DFT results

| Formula | Symmetry | Method | Result |
|---|---|---|---|
| K3(B12H12)Br | R-3m | r2SCAN meta-GGA | hole mass (in the ab plane) 2.8 m_e; hole mass (along c) 4.8 m_e |
| monoclinic Br4Cl2NbTl2 | C2/m, monoclinic | r²SCAN+rVV10 | hole mass (at 2° from a) 2.3 m_e; hole mass (along b) 4.2 m_e; hole mass (at 2° from the normal to the ab plane) 14 m_e |
| trigonal K2O8V2Zr | P-3, trigonal | r2SCAN meta-GGA | hole mass (in the ab plane) 12 m_e; hole mass (along c) 11 m_e |
| Ba2NpCl8 | C2/m | r²SCAN+rVV10 | hole mass (at 13° from the normal to the bc plane) 24 m_e; hole mass (along b) 24 m_e; hole mass (at 13° from c) 29 m_e |
| tetragonal PbSe3Tl4 | P4/ncc, tetragonal | r²SCAN+rVV10 | hole mass (in the ab plane) 0.42 m_e; hole mass (along c) 0.15 m_e |
| orthorhombic N6Np3P | Cmc21, orthorhombic | r2SCAN meta-GGA | hole mass (along b) 5.7 m_e; hole mass (along c) 5.8 m_e; hole mass (along a) 7.0 m_e |
| RbNaZnTe2 | C2/c | r²SCAN+rVV10 | hole mass (along b) 1.0 m_e; hole mass (at 2° from a) 1.1 m_e; hole mass (at 2° from the normal to the ab plane) 2.9 m_e |
| monoclinic C29H20CoN2O3P | C2, monoclinic | r²SCAN+rVV10 | hole mass (along b) 18 m_e |